Crystal & Symmetry & Case & Method & Remark & Result \\
\hline
Br4Cl2MnTl2 & I4/mmm & - & vdW-DF-cx & doubtful: it includes the strain energy of another functional's geometry & mixing enthalpy with respect to Fm-3m Tl2MnBr6 and Fm-3m Tl2MnCl6 1.056 meV atom⁻¹ \\
CaLa4N4 & I4/m & - & PBEsol & without LO-TO splitting & highest phonon wavenumber at q = 0 (without LO–TO splitting) 420 1/cm \\
ordered In0.8Al0.2P0.2As0.8 & I-4m2 & (1 0 0)-oriented surface, 6.3 Å thick layer & HSE06 & - & calculated direct gap E_g,dir 1.421 eV \\
MgCd4ZnTe6 & P3m1 & Ag substituting for Cd (site 3 of 4), 1 in 12 & r2SCAN & doubtful: the moment doesn't fit the electron count, so bands are partly filled on this k-mesh & total spin magnetic moment of the cell 0.502 Bohr magnetons; maximum site-projected spin moment 0.064 Bohr magnetons \\